Simulation summary

indium gallium zinc oxide (space group P2/m), H in an interstitial position (H_{i}), Ga and Zn ordered in rows, charge +1, C1 but nearly Cs symmetry, local vibrational mode: the 2nd highest of 3, a bend or wag of H across its bond to O / PBEsol at r2SCAN's lattice / mode frequency (harmonic) 843 cm-1
α-quartz SiO2 (space group P3221), C on O's site next to C on Si's site, charge 0, C1 symmetry, local vibrational mode: the 3rd highest of 3, in a phonon gap / RPBE at r2SCAN's lattice (remark: its lab check passed, but had no case like this) / mode frequency (harmonic) 899 cm-1